DFT results

tetragonal MgCu₂GeTe₄ [I4̄2m], Pd-for-Cu substitution (PdCu), 1 in every 8 substituted
functional: DFT-PBEsol
substitutional energy: 0.2 eV